Simulation summary

Q: What does vdW-DF-cx give for Ca2SnS4 in Pbam?
A: The mean atomic volume is 22.3 Å³/atom.

Q: What does DFT-PBEsol give for gamma′-Co4N (+1% axial strain in the [111] direction)?
A: The mean atomic volume is 9.9 Å³/atom.